Simulation summary

- a-InGaZnO4 at a low density of 5.24 g/cm³, O atom (bonded to 2 In and 1 Zn; 2.53 Å from the defect) at interstitial H (charge -1; as H on metal; nearest metals Zn at 1.6 Å, Zn at 1.7 Å, Ga at 2.7 Å, Zn at 3.1 Å and In at 3.1 Å): LAK on r2SCAN geometries (remark: such values missed their lab check; a learned potential made the glass; usually not the lowest form at this charge) nuclear quadrupole coupling constant C_Q of ¹⁷O 5.71 MHz